Simulation summary

* MeOH adsorbed on fluorinated rutile TiO2(110), with 5.2 terminal F and 5.2 bridging F per nm², undissociated, 0.87 molecules/nm²: ωB97M-V//r2SCAN+rVV10 (remark: not checked against measurements; depends on the slab's thickness; the surface is metastable, as it has a lower form) adsorption energy (negative if bound) -0.53 eV